GdTiO$_3$ in Pnma | r2SCAN+rVV10 | calculated smallest valence-to-conduction band separation at the same k-point 0.17 eV
Pb2PoTe in R-3m | HSE06 | calculated smallest valence-to-conduction band separation at the same k-point 0.89 eV | calculated band gap with SOC 0.06 eV
SrMg2UN4 in Fmm2 | HSE06 | calculated smallest valence-to-conduction band separation at the same k-point 2.52 eV
Sr$_6$SnO$_8$ in Fm$\bar{3}$m | HSE06 | calculated smallest valence-to-conduction band separation at the same k-point 4.05 eV | calculated band gap with SOC 3.96 eV
La3NS3 in Pnma | HSE06 | calculated smallest valence-to-conduction band separation at the same k-point 2.22 eV | calculated band gap with SOC 2.21 eV | ρ$_{calc}$ 5.16 g cm⁻³ | energy above the convex hull of competing phases -21 meV atom⁻¹
Na2ZnS2 in Ibam | HSE06 | calculated smallest valence-to-conduction band separation at the same k-point 3.49 eV | ρ$_{calc}$ 2.74 g cm⁻³ | energy above the convex hull of competing phases 8 meV atom⁻¹
CaGa$_2$P$_2$ in P6$_3$/mmc | HSE06 | calculated smallest valence-to-conduction band separation at the same k-point 1.55 eV | calculated band gap with SOC 0.80 eV | ρ$_{calc}$ 3.80 g cm⁻³ | energy above the convex hull of competing phases -32 meV atom⁻¹; vs experimental value: density 3.853 g/cm³ (hexagonal, single crystal, 200 K, X-ray density)
ordered Cd$_{0.5}$Zn$_{0.5}$Te in I$\bar{4}$2d | r2SCANh | calculated smallest valence-to-conduction band separation at the same k-point 1.94 eV | calculated band gap with SOC 1.67 eV | ρ$_{calc}$ 5.69 g cm⁻³ | energy above the convex hull of competing phases 5 meV atom⁻¹